First-principles data

Within one-shot HSE06 on r2SCAN+rVV10 orbitals and geometries, a substrate-free film with 7 layers of cations cut parallel to (010) from a theta-phase Al2O3 crystal (C2/m) (indexed on a 11.8 × 2.9 × 5.6 Å cell, bare) (remark: not checked against measurements) is found to have a surface formation energy (mean of both faces) of 1.73 J m⁻² and an energy above bulk α (corundum, R-3c) of 540.0 meV per cation.

a freestanding Hf0.5Zr0.5O2 membrane with (100) faces and 6 cation layers, derived from the antipolar orthorhombic Pbca polymorph (indexed on a 10.0 × 5.2 × 5.1 Å cell, Hf and Zr in alternate planes, with 1 × (O replaced by 2 Cl) on each face per 27 Å² cell) was studied in one-shot HSE06 on r2SCAN+rVV10 orbitals and geometries (remark: not checked against measurements), where its surface formation energy (mean of both faces, relative to the crystal and free HCl and H2O at 0 K) equals 1.05 J m⁻², its E_rel w.r.t. bulk monoclinic P21/c, HCl(g) and H2O(g) at 0 K equals 343.8 meV per cation and its parent bulk phase energy with the monoclinic (P21/c) bulk set to zero equals 54.8 meV per cation.

Within PBEsol, a (375)-oriented surface of TiN (titanium nitride) (Fm-3m, #225) (unreconstructed, vicinal to Ti-ended (111), second lowest-energy edge termination in PBEsol at midway chemical potentials, whose least coordinated atom is Ti with 2 neighbours, stoichiometric) (remark: not checked against measurements) is found to have a surface formation energy (chemical potentials midway between the pure elements' limits) of 3.96 J m⁻².

a substrate-free SnO2 film (tetragonal rutile, P42/mnm) with (001) orientation and 10 layers of cations (with 1 HF taken up on each face per 23 Å² cell) was studied in PBEsol on r2SCAN+rVV10 geometries (remark: not checked against measurements), where its surface formation energy (mean of both faces, relative to the crystal and free HF at 0 K) equals 0.52 J m⁻², its relative energy (bulk P42/mnm rutile plus free HF at 0 K taken as zero) equals 145.8 meV per cation and its adsorption energy per HF relative to the bare film (negative if favorable) equals -2.058 eV.

the 7-cation-layer free-standing (0001) slab of hexagonal wurtzite ZnO (P63mc) (2×2 cell, with 2 × (OH⁻ added on the positive face and H⁺ added on the negative face) per 36 Å² cell) was studied in LDA on r2SCAN+rVV10 geometries (remark: not checked against measurements), where its surface formation energy (mean of both faces, relative to the crystal and free H2O at 0 K) equals 0.49 J m⁻², its ΔE vs. bulk WZ (P63mc) + free H2O at 0 K equals 79.3 meV per cation and its H2O adsorption energy per pair of charges placed on the faces, relative to the clean slab (negative if exothermic) equals -2.910 eV.

Within r2SCAN on r2SCAN+rVV10 geometries, a free-standing (100) film of 8 cation layers cut from polar orthorhombic (Pmn21) HfO2 (indexed on a 3.4 × 5.1 × 3.8 Å cell, with 2 H2O taken up on each face per 39 Å² cell) (remark: the same calculation in r2SCAN+rVV10 missed its lab check) is found to have a surface formation energy (mean of both faces, relative to the crystal and free H2O at 0 K) of 0.28 J m⁻² and an adsorption energy per H2O relative to the bare film (negative if favorable) of -2.021 eV.

Within LDA on r2SCAN+rVV10 geometries, a substrate-free GeO2 film (tetragonal rutile, P42/mnm) with (101) orientation and 6 layers of cations (2×1 cell, with 2 × (O replaced by NH) on each face per 46 Å² cell) (remark: not checked against measurements) is found to have a surface formation energy (mean of both faces, relative to the crystal and free NH3 and H2O at 0 K) of 1.71 J m⁻², a ΔE_f with respect to the bulk rutile (P42/mnm) phase and free NH3 and H2O at 0 K of 411.2 meV per cation and a substitution energy relative to the clean slab, per O replaced by NH, with NH3 as reactant and H2O as by-product (negative if exothermic) of -0.343 eV.

a free-standing (11-20) film of 10 cation layers cut from α (corundum, R-3c) Ga2O3 (indexed on a 5.0 × 5.0 × 13.4 Å cell, bare) was studied in PBEsol on r2SCAN+rVV10 geometries (remark: not checked against measurements), where its surface formation energy (mean of both faces) equals 1.46 J m⁻², its E − E_bulk (β, C2/m) equals 201.0 meV per cation, its ΔE_bulk of the parent phase relative to β (C2/m) equals 24.7 meV per cation and its absolute difference in E_vac between the top and bottom surfaces equals 0.00 eV.

Within r2SCAN on r2SCAN+rVV10 geometries, an unsupported (111) thin film of brookite-phase TiO2 with 4 cation layers (indexed on a 9.2 × 5.4 × 5.1 Å cell, with 4 H2O taken up on each face per 74 Å² cell) (remark: the same calculation in r2SCAN+rVV10 missed its lab check) is found to have a surface formation energy (mean of both faces, relative to the crystal and free H2O at 0 K) of -0.03 J m⁻² and an adsorption energy per H2O relative to the bare film (negative if favorable) of -1.181 eV.

Within PBEsol on r2SCAN+rVV10 geometries, a free-standing (11-20) film of 8 cation layers cut from hexagonal (P-3m1) La2O3 (indexed on a 3.9 × 3.9 × 6.1 Å cell, with 4 H2O taken up on each face per 41 Å² cell) (remark: the same calculation in r2SCAN+rVV10 missed its lab check) is found to have a surface formation energy (mean of both faces, relative to the crystal and free H2O at 0 K) of -0.83 J m⁻² and an adsorption energy per H2O relative to the bare film (negative if favorable) of -1.229 eV.

a free-standing (100) film of 6 cation layers cut from body-centred tetragonal (P42/mnm) AlN (indexed on a 5.3 × 5.3 × 3.1 Å cell, 2×1 cell, with 2 H2O taken up on each face per 33 Å² cell) was studied in r2SCAN on r2SCAN+rVV10 geometries (remark: the same calculation in r2SCAN+rVV10 missed its lab check), where its surface formation energy (mean of both faces, relative to the crystal and free H2O at 0 K) equals -1.00 J m⁻² and its adsorption energy per H2O relative to the bare film (negative if favorable) equals -2.817 eV.

Within PBEsol, a (430)-oriented surface of Ir (Fm-3m, #225) (unreconstructed, vicinal to (110)) (remark: not checked against measurements) is found to have a surface formation energy of 3.44 J m⁻².